formula	symmetry	system	functional	surface energy σ [J/m²]
strontium yttrium oxide (SrY2O4)	Cmcm	(100) facet, SrY2O4-terminated, with SrY2O4 beneath	DFT-r2SCAN	1.61